Computed values

* InCmCl6 in #5: r2SCAN+rVV10 volume per atom 29 Å3/atom